Q: What does DFT-LDA give for FeCo4Ga3 (P4/mmm)?
A: The DOS near EF (about ±0.2 eV) is 0.622 states/eV per atom, the spin polarization ratio near the Fermi energy is -1.70 % and the highest spin magnetic moment among all atomic sites is 2.695 Bohr magnetons.

Q: What does v2-sregTM give for tetragonal SnGe3Pb6 (I-4m2, tetragonal)?
A: The DOS near EF (about ±0.2 eV) is 0.207 states/eV per atom.